Task: estimate the r2SCAN+rVV10 result for C$_{21}$H$_{13}$NOS$_{2}$ [P-1].
Answer: quadrupole coupling size (N) 3.42 MHz and highest NQR line (N) 2.95 MHz

Q: What does r2SCAN give for Ba$_{2}$LaCu$_{6}$ [P6/mmm]?
A: The quadrupole coupling size (La) is 40.7 MHz, the highest NQR line (La) is 8.72 MHz, the field gradient Vzz (Cu) is 4.88 ×10²¹ V/m², the field gradient's asymmetry (Cu) is 0.21, the quadrupole coupling size (Cu) is 25.9 MHz and the highest NQR line (Cu) is 13.1 MHz.

Task: estimate the r2SCAN result for La$_{2}$MnIr$_{3}$As$_{4}$ [P-4m2].
Answer: quadrupole coupling size (Mn) 3.58 MHz and highest NQR line (Mn) 1.06 MHz

Task: estimate the r2SCAN result for TiMoAuAl [Pmmm].
Answer: quadrupole coupling size (Mo) 3.68 MHz, highest NQR line (Mo) 1.01 MHz, field gradient Vzz (Al) -2.51 ×10²¹ V/m², field gradient's asymmetry (Al) 0.08, quadrupole coupling size (Al) 8.89 MHz and highest NQR line (Al) 2.66 MHz

Q: What does r2SCAN give for CrRh5Zn2 [I4/mmm]?
A: The quadrupole coupling size (Zn) is 4.13 MHz and the highest NQR line (Zn) is 1.24 MHz.

Task: estimate the r2SCAN+rVV10 result for FrAgAu$_{2}$S$_{2}$ [C2/m].
Answer: quadrupole coupling size (S) 7.58 MHz and highest NQR line (S) 3.82 MHz

Task: estimate the r2SCAN result for Sc4Pd7Ga6 [Im-3m].
Answer: quadrupole coupling size (Ga) 2.08 MHz and highest NQR line (Ga) 1.04 MHz

Task: estimate the r2SCAN+rVV10 result for Cs$_{2}$BiSb$_{2}$ [Fmmm].
Answer: quadrupole coupling size (Sb) 388 MHz and highest NQR line (Sb) 112 MHz